crystal, case, functional, remark, Voronoi atomic volume of segregated Ti [Å3]
Ti occupying Ni sites at the coincidence-lattice interface of NiAl(110) against Si-terminated SiC(111) of the 3C polytype, "most stable site, one solute atom per 1.16 nm², matched at 10:14 surface cells, rotated by 10.9°, SiC strained by 1.4% and -0.6%", r2SCAN meta-GGA, "an idealized interface, with no sites tried inside the SiC", 13.9